DFT results

HSE06 + SOC run on Si1−xGex (x = 0.875)/Si1−xGex (x = 0.25) heterojunction, strained to Si0.25Ge0.75 (001) finished: electron barrier from the first layer into the second = -0.556 eV, hole barrier from the first layer into the second = 0.404 eV, calculated first layer's gap = 0.856 eV, calculated second layer's gap = 0.704 eV
HSE06 + SOC run on InxGa1−xAs (x = 0.125)/Al0.375Ga0.625As0.6875P0.3125 heterojunction, strained to In0.125Ga0.875As (001) finished: electron barrier from the first layer into the second = 0.456 eV, hole barrier from the first layer into the second = 0.266 eV, calculated first layer's gap = 1.05 eV, calculated second layer's gap = 1.77 eV